Calculated properties

Calculations on Nb substituting for Ta (site 1 of 2) in trigonal C5 Mo1 Si2 Ta2 in P3m1 (dopant: Nb, 12.5%) with optB88-vdW yield a density of electronic states g(E) within roughly 0.4 eV on either side of the Fermi level of 0.435 states/eV per atom.

With HSE06, we obtain for hexagonal C2 Hf1 Si1 in P6₃mc a calculated width of the largest electronic gap close to EF of 1.716 eV and a calculated highest occupied to lowest unoccupied eigenvalue gap of 1.716 eV.

With LDA (VWN), we obtain for monoclinic Au1 Ca1 Ga1 (1 1 0) in C2/m (7.8-Å-thick slab) a calculated energy band gap of 0.00 eV.

With LDA, we obtain for a neutral interstitial H atom in rhombohedral Al1 Pt6 Zn8 in R3̄ (periodic cell with 30 atoms) a density of electronic states g(E) within roughly 0.4 eV on either side of the Fermi level of 0.358 states/eV per atom.

With vdW-DF, we obtain for a freestanding sheet of rhombohedral Ga1 In7 Se8 in R3m (1-layer) a calculated energy band gap of 1.21 eV.

Calculations on In6AlGaSe6S2 in P1 with r2SCAN+D3(BJ) yield a harmonic mean of the directional hole effective masses of 0.301 m0 and a ΔE_mix vs. Cm In₃GaSe₃S and Cm In₃AlSe₃S of -0.347 meV/atom.

Calculations on orthorhombic Cd2 Hg2 Mg1 S5 in Imm2 with PBEsol yield a CBM effective mass of 0.09 m0.

Calculations on the (100) surface of InTeS in Cmcm (7.8 Å film) with r2SCAN yield a work function φ of 5.22 eV.

Calculations on hexagonal Cu2 Ta1 (112̄0) in P6/mmm (6.3-Å-thick slab) with HSE06 yield a density of electronic states g(E) within roughly 0.2 eV on either side of the Fermi level of 0.675 states/eV per atom.

Calculations on trigonal Ge1 Sn1 in P3m1 with SG4 yield a density of electronic states g(E) within roughly 0.4 eV on either side of the Fermi level of 0.145 states/eV per atom.

Calculations on monoclinic Ag1 La2 Si2 in C2/m with HSE06 yield a density of electronic states g(E) within roughly 0.4 eV on either side of the Fermi level of 0.471 states/eV per atom.

Calculations on a freestanding sheet of Au1 Co1 F6 with vdW-DF-cx yield a valence band maximum below the vacuum level of 7.90 eV.